Simulation summary

## zinc-blende GaAs (F-43m), Te on As's site next to a vacancy of Ga, charge 0, spin 1, about C3v symmetry, nucleus: As with 3 Ga at 2.44 to 2.46 Å, with the most spin, mean of 3 alike
PBEsol on HSE06 geometries results
remark: the ground state is unsure; probably depends on the cell's size; the isotropic part lacks core polarization; in a test radical the isotropic part was over 25% off the all-electron value
Fermi contact hyperfine constant of ⁷⁵As: 125 MHz
b(⁷⁵As) (anisotropic hf term, A∥ = a + 2b): 37.6 MHz